## interstitial O near the interface of SiO2 on Si0.75Ge0.25(001) strained to Si, 1.0 Å into the Si0.75Ge0.25 from interface 2, bonded to 2 Si at charge 0
HISS results
remark: one site in one model; shallow levels aren't counted
defect charge q stable over the whole Si0.75Ge0.25 bandgap: 0.00 e